Computed values

CdSiSb2 (I-42d), (110) surface, 9.0 Å film / hybrid DFT (HSE06) / theoretical smallest direct gap 0.893 eV
Cd₆SSe₂Te₃ (No. 115) / r2SCAN+D4 / theoretical largest energy gap near the Fermi level 0.954 eV / theoretical E_LUMO − E_HOMO 0.954 eV
hcp nickel (101̄1) surface, 5.6-Å-thick slab / DFT-PBEsol / magnetic moment per atom 0.68 Bohr magnetons per atom
LaYAgZn intermetallic (No. 216), (1 1 0) surface plane, 12.9-Å-thick slab / hybrid DFT (HSE06) / density of states within about 0.2 eV of the Fermi energy 0.753 states/eV per atom